DFT results

| Formula | Symmetry | System | Method | Lowest zone-center optical phonon frequency (negative if imaginary) [cm-1] |
|---|---|---|---|---|
| CuAgCdSnSe$_2$Te$_2$ | P1 | - | PET-MAD-S 1.6 (machine-learned potential) | 38.35 |
| Al$_5$Zn | Pmma | - | PBEsol | 68.68 |
| C2H8FN4O4P | Cc | at 3 GPa | rVV10 | 35.30 |
| V$_6$RhGa | Pm$\bar{3}$ | - | PET-OMAD-S (machine-learned potential) | 136.9 |
| RbPbBi | P6$_3$mc | - | PBEsol | 23.00 |
| Cu$_6$SnTeS$_8$ | F$\bar{4}$3m | - | MACE-MPA-0 (machine-learned potential) | 25.90 |
| Sc$_3$Ga$_2$Al$_3$As$_8$ | Cmm2 | - | PET-OMAD-S (machine-learned potential) | 31.82 |
| Y$_3$CoInS$_7$ | P6$_3$ | - | SevenNet-0 (machine-learned potential) | 53.46 |
| Ta$_3$Ru$_4$Cu | Pmmm | - | MACE-MPA-0 (machine-learned potential) | 82.89 |
| MnRuSi$_4$ | P4/mmm | - | MACE-MPA-0 (machine-learned potential) | 94.87 |
| WCo$_2$Zn | P4/mmm | - | PBEsol | 138.8 |
| CuPd$_4$Se | C2/m | - | MACE-MPA-0 (machine-learned potential) | -39.10 |